DFT results

[r2SCAN+U, with Eu²⁺ and U = 5 eV] Ba2EuO3 (Cmcm, no. 63): r2SCAN+U band gap including 4f electrons = 1.26 eV
[r2SCAN+U, with Eu²⁺ and U = 5 eV] EuSO4 (P21/c): r2SCAN+U band gap including 4f electrons = 4.03 eV
[r2SCAN+U, with Eu²⁺ and U = 5 eV] Rb2Eu2OTe2 (I4/mmm): r2SCAN+U band gap including 4f electrons = 1.50 eV
[r2SCAN+U, with Eu²⁺ and U = 5 eV] EuH2B2O3 (P31m, no. 157): r2SCAN+U band gap including 4f electrons = 3.85 eV
[r2SCAN+U, with Eu²⁺ and U = 5 eV] LiEuInS3 (Cmcm): r2SCAN+U band gap including 4f electrons = 1.41 eV
[r2SCAN+U, with Eu²⁺ and U = 5 eV] SrEuF4 (P4/mmm): r2SCAN+U band gap including 4f electrons = 2.61 eV
[r2SCAN+U, with Yb³⁺ and U = 5 eV] YbPSO7 (P1, no. 1), U: 5, valence: 3: r2SCAN+U band gap including 4f electrons = 2.82 eV
[r2SCAN+U, with Eu²⁺ and U = 5 eV] Eu2TiO4 (I4/mmm): r2SCAN+U band gap including 4f electrons = 0.28 eV
[r2SCAN+U, with Eu²⁺ and U = 5 eV] CaEu2Te3 (P6_322, no. 182): r2SCAN+U band gap including 4f electrons = 1.28 eV
[r2SCAN+U, with Eu²⁺ and U = 5 eV] EuIrCu (Imma, no. 74): r2SCAN+U band gap including 4f electrons = 0.00 eV
[r2SCAN+U, with Eu²⁺ and U = 5 eV] Cs2Eu2OTe2 (I4/mmm, no. 139): r2SCAN+U band gap including 4f electrons = 1.47 eV
[r2SCAN+U, with Eu²⁺ and U = 5 eV] EuCO3 (Pmmn, no. 59): r2SCAN+U band gap including 4f electrons = 3.44 eV
[r2SCAN+U, with Eu²⁺ and U = 5 eV] Eu4N2HCl (R-3m): r2SCAN+U band gap including 4f electrons = 0.52 eV
[r2SCAN+U, with Eu²⁺ and U = 5 eV] NaEuPO4 (P1, no. 1): r2SCAN+U band gap including 4f electrons = 3.30 eV
[r2SCAN+U, with Eu²⁺ and U = 5 eV] LiEuF3 (Pm-3m): r2SCAN+U band gap including 4f electrons = 3.45 eV
[r2SCAN+U, with Ce³⁺ and U = 5 eV] FrCeV2O7 (R3m, no. 160), U: 5, valence: 3: r2SCAN+U band gap including 4f electrons = 2.80 eV
[r2SCAN+U, with Eu²⁺ and U = 5 eV] NaEuCl3 (Cmcm, no. 63): r2SCAN+U band gap including 4f electrons = 3.56 eV
[r2SCAN+U, with Eu²⁺ and U = 5 eV] EuMgH4 (Cmc2_1, no. 36): r2SCAN+U band gap including 4f electrons = 1.47 eV
[r2SCAN+U, with Eu²⁺ and U = 5 eV] EuGa2H8 (I-4, no. 82): r2SCAN+U band gap including 4f electrons = 3.27 eV
[r2SCAN+U, with Eu²⁺ and U = 5 eV] EuB4O7 (P1, no. 1): r2SCAN+U band gap including 4f electrons = 3.81 eV
[r2SCAN+U, with Eu²⁺ and U = 5 eV] EuB2O3F2 (P6_3cm, no. 185): r2SCAN+U band gap including 4f electrons = 4.99 eV
[r2SCAN+U, with Eu²⁺ and U = 5 eV] CaEu3Se4 (Cmmm, no. 65): r2SCAN+U band gap including 4f electrons = 0.90 eV
[r2SCAN+U, with Eu²⁺ and U = 5 eV] PbFCl-type EuBrF: r2SCAN+U band gap including 4f electrons = 3.34 eV
[r2SCAN+U, with Eu²⁺ and U = 5 eV] CaEu4Cl4F6 (I4/mmm, no. 139): r2SCAN+U band gap including 4f electrons = 3.22 eV
[r2SCAN+U, with Eu²⁺ and U = 5 eV] LiEuH3 (Pm-3m, no. 221), U: 5, valence: 2: r2SCAN+U band gap including 4f electrons = 0.59 eV
[r2SCAN+U, with Nd³⁺ and U = 5 eV] CsNdRu4As4 (P4/mmm, no. 123), U: 5, valence: 3: r2SCAN+U band gap including 4f electrons = 0.00 eV
[r2SCAN+U, with Eu²⁺ and U = 5 eV] EuF2 (Fm-3m, no. 225): r2SCAN+U band gap including 4f electrons = 2.37 eV
[r2SCAN+U, with Eu²⁺ and U = 5 eV] Eu2BN2I (R-3m, no. 166): r2SCAN+U band gap including 4f electrons = 1.88 eV
[r2SCAN+U, with Eu²⁺ and U = 5 eV] EuS3 (Aea2, no. 41): r2SCAN+U band gap including 4f electrons = 0.74 eV
[r2SCAN+U, with Eu²⁺ and U = 5 eV] CaEu2Cl6 (P-3, no. 147): r2SCAN+U band gap including 4f electrons = 3.82 eV